First-principles data

compound, symmetry, system, functional, residual resistivity in the dilute limit [μΩ cm per at.%]
W, Im-3m, Os on W's site, PBEsol + defect scattering theory, 2.80